ZnO (P63mc), wurtzite structure, in compression along [2-1-10], other stresses relaxed
functional: r2SCAN meta-GGA
remark: past the first instability in r2SCAN
ε_trans along [0001] at ε_axial = −14%: 3.1 %
ε_trans along [0001] at ε_axial = −16%: 3.5 %
ε_trans along [0001] at ε_axial = −18%: 3.7 %
ε_trans along [0001] at ε_axial = −20%: 4.0 %
ε_trans along [0001] at ε_axial = −22%: 4.3 %
ε_trans along [0001] at ε_axial = −24%: 4.7 %

biaxially strained H-covered Si(001)-(2×1), ε = +3.0%, reaction BH3(g) + H* → BH2* + H2(g) (exchange with a surface group; the two bonds swap partners) at a surface Si atom, surface supercell of 2.51 nm²
functional: r2SCAN+rVV10
remark: not checked against measurements; a higher saddle may lie on the way; the saddle covers only a later part of the step; the saddle covers only part of the step
backward barrier from the adsorbed products: 0.06 eV

amorphous In-Zn oxide (In:Zn = 1:2), O atom (bonded to 1 In and 3 Zn; 2.99 Å from the defect) at interstitial H (charge -1; as H on metal; nearest metals Zn at 1.7 Å, In at 2.0 Å, Zn at 2.7 Å, In at 2.8 Å and Zn at 2.9 Å)
functional: HSE06 on r2SCAN geometries
remark: such values missed their lab check; a learned potential made the glass; usually not the lowest form at this charge; includes a lasting rearrangement of the glass
nuclear quadrupole coupling constant C_Q of ¹⁷O: -2.55 MHz

Co replacing Ni at the Σ5 (310) symmetric tilt boundary about [001] in fluorite-structured NiSi₂, Ni substitutional site, 0.9 Å off the boundary plane, 1 solute/0.92 nm²
functional: r2SCAN meta-GGA
remark: not checked against measurements
energy change on moving the solute from a substitutional site in bulk NiSi₂ to the segregation site: 0.39 eV